formula  symmetry  case  method  remark  result
MnFe5Al6  Cmmm  (010) surface, 18.2 Å film  r²SCAN  doubtful: the cells may be in different spin or electronic states, so their differences needn't come from the stated change  magnetic moment 0.81 μ_B/atom
(101) intermetallic Ti3Ru2 surface  P4/mmm, tetragonal  6.0 Å thin film  r²SCAN  -  specific surface energy 2.75 J/m²
Zr6AlTe2 (zirconium aluminum telluride)  P31m, trigonal  neutral interstitial Te (Te_i), 27 atoms per supercell, pure elements as reference  r2SCAN+SOC  doubtful: it includes the strain energy of another functional's geometry  formation energy 3.25 eV
intermetallic Ag7Sn  Fm-3m, cubic  Pb substitutional on Sn (Pb_Sn), 1/4 substitution  r2SCAN+SOC  doubtful  density of states N(E) averaged over approximately E_F ± 0.4 eV 0.287 states/eV per atom